According to BEEF-vdW, V$_2$MnSn$_3$Si$_3$ in No. 5 (remark: doubtful: it includes the strain energy of another functional's geometry) has a formation enthalpy of 0.13 eV atom⁻¹.
At the r2SCAN+rVV10 level, a nanosheet of InSbSe in No. 6 (1 layer) shows a formation enthalpy of -0.33 eV atom⁻¹.
At the rev-vdW-DF2 level, TiBi in No. 129 shows a formation enthalpy of -0.18 eV atom⁻¹.
At the BEEF-vdW level, CoCu$_6$ in No. 166 (remark: doubtful: it includes the strain energy of another functional's geometry) shows a formation enthalpy of 0.07 eV atom⁻¹.
According to DFT-HSE06, ZrPdSb in No. 62 (remark: doubtful: it includes the strain energy of another functional's geometry) has a formation enthalpy of -0.95 eV atom⁻¹.
At the r2SCAN+rVV10 level, Cu$_2$CrSe$_4$ in No. 111 shows a formation enthalpy of -0.28 eV atom⁻¹.
At the MACE-MPA-0 (machine-learned potential) level, Cs2Sr4BiSbO10 in C2/m shows a formation enthalpy of -2.18 eV atom⁻¹.
At the DFT-HSE06 level, Mo$_2$TaNbAs$_6$ in No. 8 (remark: doubtful: it includes the strain energy of another functional's geometry) shows a formation enthalpy of -0.39 eV atom⁻¹.
At the optB88-vdW level, SrMg2Sb2O8 in P-3 (remark: doubtful: it includes the strain energy of another functional's geometry) shows a formation enthalpy of -2.04 eV atom⁻¹.
According to vdW-DF-C09, Ca$_2$IrZn$_6$ in No. 164 (remark: doubtful: it includes the strain energy of another functional's geometry) has a formation enthalpy of -0.28 eV atom⁻¹.
At the MACE-MPA-0 (machine-learned potential) level, TiAl2Cu2 in R-3m shows a formation enthalpy of -0.17 eV atom⁻¹.
At the TM level, MgHf$_2$C in No. 166 (remark: doubtful: it includes the strain energy of another functional's geometry) shows a formation enthalpy of -0.56 eV atom⁻¹.